{"compound": "SCl2", "space_group": "P212121", "method": "r2SCAN+rVV10", "average S vibrational frequency ωav [cm^-1]": 241, "average Cl vibrational frequency ωav [cm^-1]": 163}
{"compound": "Fe₃TiSn₂P₆O₂₄", "space_group": "R3", "method": "r2SCAN+U", "average Fe vibrational frequency ωav [cm^-1]": 250, "average Ti vibrational frequency ωav [cm^-1]": 333, "average Sn vibrational frequency ωav [cm^-1]": 97, "average P vibrational frequency ωav [cm^-1]": 636, "average O vibrational frequency ωav [cm^-1]": 492}
{"compound": "B₂SO₆", "space_group": "Ibam", "method": "r2SCAN", "average B vibrational frequency ωav [cm^-1]": 781, "average S vibrational frequency ωav [cm^-1]": 699, "average O vibrational frequency ωav [cm^-1]": 580}
{"compound": "ordered MoTe₁.₅Se₀.₅", "space_group": "P6̄m2", "method": "r2SCAN+rVV10", "average Mo vibrational frequency ωav [cm^-1]": 210, "average Te vibrational frequency ωav [cm^-1]": 139, "average Se vibrational frequency ωav [cm^-1]": 175}
{"compound": "ZnSiAsP", "space_group": "I212121", "method": "r2SCAN", "average Zn vibrational frequency ωav [cm^-1]": 154, "average Si vibrational frequency ωav [cm^-1]": 350, "average As vibrational frequency ωav [cm^-1]": 190, "average P vibrational frequency ωav [cm^-1]": 309}
{"compound": "pure-silica chabazite (SiO₂)", "method": "r2SCAN", "average Si vibrational frequency ωav [cm^-1]": 614, "average O vibrational frequency ωav [cm^-1]": 539}
{"compound": "GaTe (gallium telluride)", "space_group": "R3m", "method": "r2SCAN+rVV10", "average Ga vibrational frequency ωav [cm^-1]": 161, "average Te vibrational frequency ωav [cm^-1]": 109}
{"compound": "CoCa₅O₆", "space_group": "C2/m", "method": "r2SCAN+U", "average Ca vibrational frequency ωav [cm^-1]": 248, "average Co vibrational frequency ωav [cm^-1]": 143, "average O vibrational frequency ωav [cm^-1]": 352}
{"compound": "ZnFeP₂O₈", "space_group": "P2₁/m", "method": "r2SCAN+U", "average Zn vibrational frequency ωav [cm^-1]": 170, "average Fe vibrational frequency ωav [cm^-1]": 233, "average P vibrational frequency ωav [cm^-1]": 573, "average O vibrational frequency ωav [cm^-1]": 489}
{"compound": "MgSeO₃ (magnesium selenite)", "space_group": "Pnma", "method": "r2SCAN", "average Mg vibrational frequency ωav [cm^-1]": 283, "average Se vibrational frequency ωav [cm^-1]": 267, "average O vibrational frequency ωav [cm^-1]": 443}
{"compound": "orthorhombic arsenic pentoxide", "method": "r2SCAN", "average As vibrational frequency ωav [cm^-1]": 323, "average O vibrational frequency ωav [cm^-1]": 504}
{"compound": "W₂AgErO₈", "space_group": "C2/m", "method": "r2SCAN", "average Ag vibrational frequency ωav [cm^-1]": 72, "average Er vibrational frequency ωav [cm^-1]": 130, "average W vibrational frequency ωav [cm^-1]": 199, "average O vibrational frequency ωav [cm^-1]": 466}
{"compound": "Ge₂O₃F₂", "space_group": "P1̄", "method": "r2SCAN", "average Ge vibrational frequency ωav [cm^-1]": 281, "average O vibrational frequency ωav [cm^-1]": 533, "average F vibrational frequency ωav [cm^-1]": 340}
{"compound": "Sr2FeGaO5", "space_group": "Cmc21", "method": "r2SCAN+U", "average Sr vibrational frequency ωav [cm^-1]": 148, "average Fe vibrational frequency ωav [cm^-1]": 231, "average Ga vibrational frequency ωav [cm^-1]": 243, "average O vibrational frequency ωav [cm^-1]": 398}
{"compound": "MnYS₃", "space_group": "Pnma", "method": "r2SCAN", "average Y vibrational frequency ωav [cm^-1]": 131, "average Mn vibrational frequency ωav [cm^-1]": 183, "average S vibrational frequency ωav [cm^-1]": 229}
{"compound": "ordered MgTe₀.₅Se₀.₅", "space_group": "P3m1", "method": "r2SCAN+rVV10", "average Mg vibrational frequency ωav [cm^-1]": 236, "average Te vibrational frequency ωav [cm^-1]": 97, "average Se vibrational frequency ωav [cm^-1]": 128}
{"compound": "WFe₂Ba₃O₉", "space_group": "P3̄m1", "method": "r2SCAN+U", "average Ba vibrational frequency ωav [cm^-1]": 115, "average Fe vibrational frequency ωav [cm^-1]": 231, "average W vibrational frequency ωav [cm^-1]": 196, "average O vibrational frequency ωav [cm^-1]": 396}
{"compound": "NbY₃O₇", "space_group": "C222₁", "method": "r2SCAN", "average Y vibrational frequency ωav [cm^-1]": 182, "average Nb vibrational frequency ωav [cm^-1]": 249, "average O vibrational frequency ωav [cm^-1]": 413}
{"compound": "BaSbBr", "space_group": "P21/m", "method": "r2SCAN+rVV10", "mean vibrational frequency [cm^-1]": 93, "Debye temperature from the first moment of the phonon density of states [K]": 179, "largest gap in the phonon spectrum [cm^-1]": 0, "ZPVE [meV atom⁻¹]": 17.4, "specific heat capacity at constant volume cV (T = 298 K) [J g⁻¹ K⁻¹]": 0.217}
{"compound": "Ag₂PSe₄", "space_group": "Cmcm", "method": "r2SCAN", "average Ag vibrational frequency ωav [cm^-1]": 71, "average P vibrational frequency ωav [cm^-1]": 335, "average Se vibrational frequency ωav [cm^-1]": 122}
{"compound": "CuCeCsS₃", "space_group": "Cmcm", "method": "r2SCAN+rVV10", "average Cs vibrational frequency ωav [cm^-1]": 62, "average Ce vibrational frequency ωav [cm^-1]": 133, "average Cu vibrational frequency ωav [cm^-1]": 124, "average S vibrational frequency ωav [cm^-1]": 227}
{"compound": "Cr₈GaZn₃S₁₆", "space_group": "R3m", "method": "r2SCAN", "average Zn vibrational frequency ωav [cm^-1]": 149, "average Ga vibrational frequency ωav [cm^-1]": 171, "average Cr vibrational frequency ωav [cm^-1]": 237, "average S vibrational frequency ωav [cm^-1]": 276}
{"compound": "Cr₂MgTe₄", "space_group": "Fd3̄m", "method": "r2SCAN+rVV10", "mean vibrational frequency [cm^-1]": 155, "Debye temperature from the first moment of the phonon density of states [K]": 297, "largest gap in the phonon spectrum [cm^-1]": 47, "ZPVE [meV atom⁻¹]": 28.8, "specific heat capacity at constant volume cV (T = 298 K) [J g⁻¹ K⁻¹]": 0.259}
{"compound": "SrCoO₃ (strontium cobaltite)", "space_group": "Pna2₁", "method": "r2SCAN+U", "average Sr vibrational frequency ωav [cm^-1]": 123, "average Co vibrational frequency ωav [cm^-1]": 353, "average O vibrational frequency ωav [cm^-1]": 429}